Computed values

| Formula | Case | Functional | Remark | Result |
|---|---|---|---|---|
| N on As's site with added H near the interface of Al2O3 on As-terminated In0.5Ga0.5As(001) | 3.8 Å into the In0.5Ga0.5As from interface 1, the upper As-terminated (001) face of In0.5Ga0.5As against Al2O3 | HSE06 hybrid DFT | one site in one model; one charge is only metastable; this method missed its lab check | transition level above valence band of In0.5Ga0.5As (+1/0) 0.75 eV |
| P vacancy with added F near the interface of pseudomorphic In0.5Ga0.5As on InP(001) | 2.3 Å from interface 1 on the InP side | r2SCAN meta-GGA | one site in one model; includes a wider rearrangement of the stack; the same calculation in HSE06 missed its lab check | transition level above valence band of In0.5Ga0.5As (+2/0) 0.01 eV |